First-principles data

At the AMSET (on r²SCAN's bands) level, the cadmium zinc sulfide Cd2ZnS3 (Cmc2_1, #36) (light: lamp, lifetime: 1, gap: HSE06, bands: semilocal) shows an electron mobility μ_n in the solar cell of 254.7 cm²/(V s) and a hole drift mobility in the PV cell of 15.0 cm²/(V s).